{"compound": "clean W(110) surface", "system": "reaction Hf(NEtMe)4 → Hf(NEtMe)3* + NEtMe* (Hf(NEtMe)4 = tetrakis(ethylmethylamido)hafnium) at a full inhibitor layer of butanal (bound by butanal → C4H7O* + ½ H2; 4.0 per nm²), 1.48 nm² of surface per supercell", "method": "r2SCAN+rVV10", "remark": "not checked against measurements; from a constrained structure, not a true saddle; the inhibitors move aside, over an unknown barrier", "ETS − E(separated reactants) [eV]": 3.34, "activation barrier from the adsorbed state [eV]": 4.09, "increase in TS energy caused by the inhibitor, relative to the uninhibited surface, each at its best site [eV]": 6.61}
{"compound": "a-Al2O3 with a surface OH coverage of 7.2 per nm²", "system": "reaction O-H* + WF6 → O-WF5* + HF at a full inhibitor layer of aniline (bound by aniline + OH* → C6H6N* + H2O; 4.5 per nm²), less one molecule per cell,, 1.11 nm² of surface per supercell", "method": "rev-vdW-DF2//r2SCAN+rVV10", "remark": "not checked against measurements; from a constrained structure, not a true saddle; one patch of a glass that a learned potential made; the slab has a lower form; the true top may be higher", "ETS − E(separated reactants) [eV]": 1.13, "activation barrier from the adsorbed state [eV]": 1.64, "increase in TS energy caused by the inhibitor, relative to the uninhibited surface, each at its best site [eV]": 1.59}
{"compound": "amorphous SiO2 with 4.1 OH per nm²", "system": "reaction O-H* + RuCp2 → O-Ru(C5H5)* + CpH (RuCp2 = bis(cyclopentadienyl)ruthenium) at a full inhibitor layer of butylphosphonic acid (bound by BuPO3H2 + OH* → PC4H10O3* + H2O; 3.4 per nm²), 1.45 nm² cell", "method": "rev-vdW-DF2//r2SCAN+rVV10", "remark": "not checked against measurements; a structure isn't fully relaxed; from a constrained structure, not a true saddle; one patch of a glass that a learned potential made; the slab has a lower form", "ETS − E(separated reactants) [eV]": 6.16, "activation barrier from the adsorbed state [eV]": 6.89, "increase in TS energy caused by the inhibitor, relative to the uninhibited surface, each at its best site [eV]": 5.52}
{"compound": "clean Ru(0001) surface", "system": "reaction [C5H7O2]* + Ru(dmbd)(CO)3 → [C5H7O2]Ru(dmbd)(CO)2* + CO (Ru(dmbd)(CO)3 = tricarbonyl(2,3-dimethylbutadiene)ruthenium) at a full inhibitor layer of acetylacetone (enol) (bound by Hacac → C5H7O2* + ½ H2; 2.5 per nm²), less one molecule per cell,, 1.57 nm² of surface per supercell", "method": "rev-vdW-DF2//r2SCAN+rVV10", "remark": "not checked against measurements; from a constrained structure, not a true saddle; the products lie above the transition state; the top may be a constrained point on the way into the layer", "ETS − E(separated reactants) [eV]": -0.18}
{"compound": "a-HfO2 with a surface OH coverage of 6.7 per nm²", "system": "reaction O-H* + Ru(tmm)(CO)3 → O-Ru(CO)3(tmm·H)* (Ru(tmm)(CO)3 = tricarbonyl(trimethylenemethane)ruthenium) at a full inhibitor layer of ethanol (bound by EtOH + OH* → C2H5O* + H2O; 5.9 per nm²), less one molecule per cell,, 1.19 nm² of surface per supercell", "method": "rev-vdW-DF2//r2SCAN+rVV10", "remark": "not checked against measurements; from a constrained structure, not a true saddle; one patch of a glass that a learned potential made", "ETS − E(separated reactants) [eV]": 1.93, "activation barrier from the adsorbed state [eV]": 2.42, "increase in TS energy caused by the inhibitor, relative to the uninhibited surface, each at its best site [eV]": 1.39}
{"compound": "amorphous Si3N4 with 4.3 NH2 and 4.3 NH per nm²", "system": "reaction N-H* + MoOF4 → N-MoOF3* + HF at a full inhibitor layer of acetic acid (bound by AcOH + NH2* → C2H3O2* + NH3; 4.3 per nm²), 1.16 nm² cell", "method": "rev-vdW-DF2//r2SCAN+rVV10", "remark": "not checked against measurements; a structure isn't fully relaxed; from a constrained structure, not a true saddle; its edge-sharing tetrahedra may be unusually reactive; one patch of a glass that a learned potential made; the slab has a lower form", "ETS − E(separated reactants) [eV]": 0.28, "activation barrier from the adsorbed state [eV]": 1.35, "increase in TS energy caused by the inhibitor, relative to the uninhibited surface, each at its best site [eV]": 0.87}